Within DFT-PBEsol, tetragonal Li2NaTaS4 [P-42m, tetragonal] ((001) in-plane biaxial strain of +3%) is found to have an energy relative to the unstrained structure of 4.859 meV/atom and an average in-plane stress (σxx + σyy)/2 (tensile > 0) of 0.784 GPa.